* clean GaN(0001)-2×2 with Ga adatoms, neutral In atom on Ga's site, 1.05 nm² cell: r2SCAN+rVV10 mean length of the In atom's bonds to the host (in an adatom's place) 2.64 Å, mean length of the In atom's bonds to the host (in the top atomic layer (a site that bears an adatom)) 2.34 Å, mean length of the In atom's bonds to the host (in the top atomic layer (a threefold site)) 2.16 Å, mean In–host bond distance with In in the 3rd atomic layer 2.13 Å, mean length of the In atom's bonds to the host (in the fifth atomic layer) 2.12 Å
* clean Si(001)-(2×1), reaction In (adatom) + Si (top layer) → In (top layer) + Si (adatom) (incorporation of an adatom), in-plane supercell area 2.36 nm²: r2SCAN+rVV10 (remark: includes a change in the dimers' buckling and spins; includes a rearrangement of the surface) mean length of the bonds between the indium adatom and neighbouring substrate atoms 2.84 Å
* clean Ge(001)-(2×1), neutral In atom on Ge's site, in-plane supercell area 1.28 nm²: r2SCAN+rVV10 (remark: includes a rearrangement of the surface) mean length of the In atom's bonds to the host (in the third atomic layer (under a dimer row)) 2.81 Å